Simulation summary

Formula; Space group; Case; Theory; Remark; Defect formation energy [eV]
WSSe; P-6m2; Va_S⁰ (site 2 of 2), 48-atom cell, from the pure elements; PET-OMat-S+D3(BJ) (machine-learned potential); -; 3.79
W3MoSe7Te; P3m1; neutral Mo-on-Se antisite (site 5 of 7), 36-atom cell, from the pure elements; rev-vdW-DF2; -; 4.86
InScN₂; Cm; Nᵢ⁰, 36-atom cell, from the pure elements; r²SCAN; -; 2.69
Hf₂Zr₂C₃N; R-3m; Cᵢ⁰, 32-atom cell, from the pure elements; PET-OMAD-S (machine-learned potential); -; 3.93
niobium monoxide; Pm-3m; Hᵢ⁰, 24-atom cell, O-rich; MACE-MPA-0 (machine-learned potential); -; 0.25
GeSi5N8; Pm; neutral Ge interstitial, 28-atom cell, from the pure elements; LDA; doubtful: it includes the strain energy of another functional's geometry; 4.95
MgZn₅S₃Te₃; Pm; Zn_Te⁰ (site 1 of 3), 24-atom cell, from the pure elements; r²SCAN; -; 3.44
Cd₂SbPS₆; -; Va_Cd⁰ in a sheet, 30-atom cell, from the pure elements; GGA-PBEsol; doubtful; 3.28
In₂AlGaP₃As; Amm2; P_As⁰, 32-atom cell, from the pure elements; SevenNet-0+D3(BJ) (machine-learned potential); -; -0.12
CuC₂N₂S₂; P-1; Va_Cu⁰, 28-atom cell, from the pure elements; PBE+D3(BJ); -; 2.11
fluorite-type strontium chloride; -; Hᵢ⁰, 24-atom cell, Sr-rich; PBE+D3; -; 1.94
Mo₂SSe₂Te; P3m1; Teᵢ⁰, 24-atom cell, from the pure elements; LDA; doubtful: it includes the strain energy of another functional's geometry; 3.05
Ge₅Si; R3; Si_Ge⁰ (site 5 of 6), 24-atom cell, Ge-rich; GGA-PBE; doubtful; -0.13
HfSnO₄; Cmmm; Va_Sn⁰, under +1.6% of biaxial strain in the (100) plane ({110} on the underlying tetragonal axes), 24-atom cell, from the pure elements; GGA-PBE; -; 11.08
YSc₂Al₃N₆; C2/m; Va_N⁰ (site 2 of 2), 36-atom cell, from the pure elements; r²SCAN; doubtful: it includes the strain energy of another functional's geometry; 4.29
HfNbTi₂O₈; P1; Va_Ti⁰ (site 2 of 2), 36-atom cell, from the pure elements; GGA-PBEsol; -; 7.19
Ti4C3N; R-3m; neutral C vacancy (site 2 of 2), 32-atom cell, from the pure elements; r²SCAN; doubtful: it includes the strain energy of another functional's geometry; 1.42
LiH2OBr; Cmcm; neutral Li vacancy (2-fold site), 40-atom cell, from the pure elements; GGA-PBEsol; -; 4.74
Hf₂ZrTiS₈; P2/m; Va_S⁰ (next to 2 Hf and 1 Ti), 24-atom cell, from the pure elements; MACE-MPA-0+D3(BJ) (machine-learned potential); -; 3.29
InGa₂AlS₆; R3; In_Ga⁰ (site 1 of 2), 30-atom cell, from the pure elements; rev-vdW-DF2; doubtful: it includes the strain energy of another functional's geometry; 0.41
WO3; P4/mmm; neutral W vacancy, under -0.5% of biaxial strain in the (001) plane, 32-atom cell, W-rich; GGA-PBE; doubtful: it includes the strain energy of another functional's geometry; 16.39
A15 Mo3Ga; Pm-3n; neutral Ga vacancy, 32-atom cell, Ga-rich; MACE-MPA-0 (machine-learned potential); -; 2.91
molybdenum tetraboride; Immm; Va_Mo⁰, 25-atom cell, Mo-rich; revPBE; doubtful: it includes the strain energy of another functional's geometry; 4.63
RuRhAl₂; P4/mmm; Va_Ru⁰, 32-atom cell, from the pure elements; MACE-MPA-0 (machine-learned potential); -; 1.81
TaNbTe4; P-6m2; neutral Ta vacancy, 24-atom cell, from the pure elements; PBE+D3(BJ); -; 2.14
alpha-cristobalite silica; -; Va_Si⁰, 24-atom cell, O-rich; GGA-PBE; doubtful: it includes the strain energy of another functional's geometry; 7.12
NZP-type CaTi₄P₆O₂₄; -; Tiᵢ⁰, 35-atom cell, from the pure elements; GGA-PBEsol; -; -0.07
TaWS2Se2; P3m1; neutral W vacancy, 24-atom cell, from the pure elements; PBE+D3(BJ); -; 5.23
InAlN2; P3m1; neutral In vacancy (site 1 of 3), 36-atom cell, from the pure elements; GGA-PBE; -; 5.77
Ge3Si3N8; C2; neutral N vacancy (site 4 of 4), 28-atom cell, from the pure elements; GGA-PBE; -; 3.09
SnSiGeO₆; P1; Va_O⁰ (site 6 of 6), 27-atom cell, from the pure elements; WC; doubtful: it includes the strain energy of another functional's geometry; 3.40
barium zirconate; Cmmm; Va_Zr⁰, under +0.8% of biaxial strain in the (110) plane, 30-atom cell, from the pure elements; GGA-PBE; -; 16.03